Simulation summary

formula  space group  case  functional  result
tetragonal CdNiLa2Sb4  No. 115  neutral antisite nickel on the cadmium sublattice, 32-atom supercell  DFT-r2SCAN  DOS near E_F (about ±0.4 eV) 0.557 states/eV per atom
orthorhombic Ni4Pd2FeMn  No. 25  neutral antisite iron on the nickel sublattice (site 4 of 4), 32-atom supercell  DFT-r2SCAN  DOS near E_F (about ±0.4 eV) 0.541 states/eV per atom; spin polarization P close to the Fermi level -49.18 %; total spin moment m_s of the cell 44.32 Bohr magnetons; maximum site-projected spin moment 3.777 Bohr magnetons